gas-phase dissociative ionization e⁻ + Ti(OtBu)4 → Ti(OtBu)3⁺ + OtBu + 2 e⁻ by B2GP-PLYP-D3(BJ)//ωB97X-D3(BJ) (remark: not checked against measurements) → thermodynamic threshold energy at 0 K 10.42 eV
surface reaction NH3_ads → NH2_ads + H_ads on Mo(321) with 3.6 × 10¹⁴ cm⁻² of preadsorbed N(CH3)2, periodic surface cell of 1.11 square nanometres by rev-vdW-DF2 (remark: this method missed its lab check on clean surfaces' barriers; any barrier to entering the layer is left out) → E_TS − E(gas-phase reactant) -0.09 eV